Computed values

formula, space group, system, method, remark, result
CsN2Sb, Fd-3m, under 2 GPa, vdW-DF-C09, -, V/N 22.3 Å³/atom
Mg3O6Sc2, R3m, -, optPBE-vdW, -, CBM effective mass 0.80 mₑ
Na2TiFCl4, P4/mmm, -, DFT-LDA, doubtful: it includes the strain energy of another functional's geometry, E_f -2.26 eV/atom
Mg2O3V, Immm, uniaxial strain ∥ [010]: -1%, r2SCAN meta-GGA, -, V/N 9.4 Å³/atom
Ag4Zn2SnSiO8, P1, -1.6% biaxial strain in the (100) plane, GW (G0W0@r²SCAN), -, computed lowest direct band-gap energy E_dir 1.491 eV
Ca5Li3Pt3Sr, Cm, under 2 GPa, r²SCAN+SOC, "doubtful: the average over energy may be far from the value at the Fermi level itself, and can even change the other way", mean density of states in a window of roughly ±0.4 eV centred on EF 0.524 states/eV per atom
GeP4Pb2Si, I-4, -, r2SCAN meta-GGA, -, cell length a 6.733 Å; lattice parameter c 8.204 Å; crystal density 5.706 g cm⁻³; average nearest-neighbor distance 2.431 Å
rubidium calcium chloride, P4/mbm, -, BEEF-vdW, -, CBM effective mass 0.44 mₑ
Ba4O8RuTi, Cmmm, uniaxial strain ∥ [010]: -0.5%, MACE-MPA-0 (machine-learned potential), -, V/N 15.9 Å³/atom
rhombohedral potassium niobium oxide, R3m, +1.5% [11-20]/[1-100] shear strain, DFT-LDA, doubtful, harmonic mean of the directional hole effective masses 1.418 mₑ
Zn2GeSiP4, I-4, -, HSE06 hybrid DFT, -, CBM effective mass 0.55 mₑ
NbO10Ta3, P1, -, DFT (PBEsol), -, computed lowest direct band-gap energy E_dir 3.091 eV